Computed values

BeTi2O2(AsO4)2 (space group Fdd2) by r2SCAN meta-GGA => calculated energy band gap 3.60 eV
infinite-layer SrFeO₂ by GGA-PBE => calculated density 5.41 g/cm³, energy relative to competing phases 85 meV per atom, cohesive energy 5.12 eV/atom, DOS at EF 0.52 per eV per atom